Simulation summary

crystal	symmetry	system	method	result	measured
BaScF₅	P4/nmm	-	r2SCAN+rVV10	mass density 4.73 g/cm³; cohesion energy 5.80 eV/atom	-
Cu₃MnS₄	P-43m	-	DFT (r2SCAN)	mass density 3.94 g/cm³; energy relative to the most stable decomposition products 38 meV atom⁻¹; cohesion energy 3.80 eV/atom	-
Pd5GeP	P4/mmm	-	DFT (r2SCAN)	mass density 10.13 g/cm³; cohesion energy 4.42 eV/atom; Fermi-level density of states 0.41 per eV per atom	-
Na₄LiIBr₄	Cmc2₁	-	DFT (PBE)	mass density 3.14 g/cm³; energy relative to the most stable decomposition products 19 meV atom⁻¹; cohesion energy 2.78 eV/atom	-
Ca₂RhIrO₆	C2/m	-	DFT (r2SCAN)	mass density 6.98 g/cm³; cohesion energy 5.30 eV/atom	-
Cs₃Sc₂Br₉	R-3m	-	r2SCAN+rVV10	mass density 4.31 g/cm³; energy relative to the most stable decomposition products 25 meV atom⁻¹; cohesion energy 3.78 eV/atom	-
LaFe₂P₂	I4/mmm	-	r2SCAN+rVV10	mass density 6.22 g/cm³; energy relative to the most stable decomposition products 6 meV atom⁻¹; cohesion energy 5.16 eV/atom; Fermi-level density of states 0.43 per eV per atom	-
ThNbAsH	P4/nmm	-	DFT (PBEsol)	mass density 9.72 g/cm³; Fermi-level density of states 0.67 per eV per atom	-
ScNiGe	I4/mmm	-	DFT (PBE)	mass density 4.94 g/cm³; energy relative to the most stable decomposition products 349 meV atom⁻¹; cohesion energy 4.67 eV/atom; Fermi-level density of states 0.87 per eV per atom	-
GdBiHfO₂	Cmcm	-	DFT (r2SCAN)	mass density 10.64 g/cm³; energy relative to the most stable decomposition products 113 meV atom⁻¹; cohesion energy 6.27 eV/atom; Fermi-level density of states 0.25 per eV per atom	-
LaPtAs	P-6m2	-	DFT (r2SCAN)	mass density 10.02 g/cm³; cohesion energy 5.63 eV/atom; Fermi-level density of states 0.34 per eV per atom	-
LiCaP	Pnma	-	DFT (PBE)	mass density 2.26 g/cm³; energy relative to the most stable decomposition products -80 meV atom⁻¹; cohesion energy 3.39 eV/atom	-
FeBeSi	P3212	-	DFT (r2SCAN)	mass density 5.37 g/cm³; energy relative to the most stable decomposition products 10 meV atom⁻¹; cohesion energy 4.64 eV/atom	FeBeSi (Γ): density 5.13 g/cm³
Ti3Cr3Si2B	P-62m	-	DFT (r2SCAN)	mass density 5.25 g/cm³; energy relative to the most stable decomposition products 33 meV atom⁻¹; cohesion energy 5.01 eV/atom; Fermi-level density of states 0.24 per eV per atom	-
FeCl3	R-3c	-	r2SCAN+U	mass density 3.10 g/cm³	FeCl3 (hexagonal, R-3): density 2.9 g/cm³ (298 K)
KMoS₂	P-1	without spin polarization	DFT (r2SCAN)	mass density 4.20 g/cm³; cohesion energy 4.10 eV/atom	-